Compound, Symmetry, Method, Result
C2H16N4O18P2U2, #2, r²SCAN+rVV10, mean Bader basin volume V_Bader of N 8.8 Å3; mean Bader basin volume V_Bader of H 4.1 Å3; mean Bader basin volume V_Bader of U 14.5 Å3; mean Bader basin volume V_Bader of C 7.5 Å3; mean Bader basin volume V_Bader of P 3.8 Å3; mean Bader basin volume V_Bader of O 16.3 Å3
Ni5PdTe12, C2/m, r²SCAN+rVV10, heat of formation -0.25 eV atom⁻¹
Fe3 Rh1, #71, r²SCAN, atomic volume 12.6 Å³ per atom
Ac3 Hf1 O8 Rb3, #166, r²SCAN, atomic volume 21.0 Å³ per atom